We ran PBEsol+DMFT on TaTiW [Imma] and found that its maximum long-time d-shell magnetic moment in the paramagnetic phase is 0.139 μB, its maximum short-time (τ = 0) d-shell moment is 1.603 μB and its quasiparticle mass enhancement is 1.061.
When Ca2RhAgN [P4/mmm] is calculated with PBEsol+DMFT, the maximum long-time d-shell magnetic moment in the paramagnetic phase is 0.051 μB, the maximum short-time (τ = 0) d-shell moment is 1.153 μB and the quasiparticle mass enhancement is 1.047.